Calculated properties

Formula	Theory	Remark	Step-edge exchange rate per path for adatom descent at 25 °C [s⁻¹]
a single Nb adatom at a B step (with a triangular microfacet) of Pt(111)	transition-state theory on PBEsol	the same calculation in r2SCAN+rVV10 missed its lab check on barriers; the adatom is metastable, as it's lower once it enters or rearranges the surface; the prefactor is assumed, and may be tenfold off	1.4e+11